AgPt₂IrMo₄ (space group Pmm2) by MACE-MPA-0 (machine-learned potential) -> min. optical phonon freq. at Γ (imag. as negative) 58.97 cm⁻¹
Pd₄GeSi₃ (space group R3) by PET-OMat-S (machine-learned potential) -> min. optical phonon freq. at Γ (imag. as negative) 66.72 cm⁻¹
LiBiO2 (space group R-3m) by SevenNet-l3i5 (machine-learned potential) -> min. optical phonon freq. at Γ (imag. as negative) -136.0 cm⁻¹
Pb2TiZrO6 (space group P4/mcc) by PBEsol -> min. optical phonon freq. at Γ (imag. as negative) -269.4 cm⁻¹
Li₃CsO₂ (space group P3̄m1) by SevenNet-l3i5 (machine-learned potential) -> min. optical phonon freq. at Γ (imag. as negative) -45.03 cm⁻¹
LiSbSeTe (space group P3m1) by PBE -> min. optical phonon freq. at Γ (imag. as negative) 58.49 cm⁻¹
Sb₂Se₂Te (space group R3̄m), under biaxial strain of +3% in the (0001) plane by PET-OMat-S+D3(BJ) (machine-learned potential) -> min. optical phonon freq. at Γ (imag. as negative) 61.73 cm⁻¹
Mg3Zn2S3Se2 (space group Cm) by PET-OMat-S (machine-learned potential) -> min. optical phonon freq. at Γ (imag. as negative) 62.44 cm⁻¹
MgPbSSe (space group R3m) by BLYP -> min. optical phonon freq. at Γ (imag. as negative) 36.52 cm⁻¹
WRe (space group Cmmm), +2% biaxial strain in the (100) plane, other dimensions held by PBEsol (remark: doubtful: differences from other cells or methods may come from unequal k-meshes, smearings or other settings) -> min. optical phonon freq. at Γ (imag. as negative) 88.28 cm⁻¹
IrRu (space group P6̄m2) by CHGNet 0.3.0 (machine-learned potential) -> min. optical phonon freq. at Γ (imag. as negative) 95.79 cm⁻¹
marcasite-type OsAs₂ by PBEsol -> min. optical phonon freq. at Γ (imag. as negative) 129.5 cm⁻¹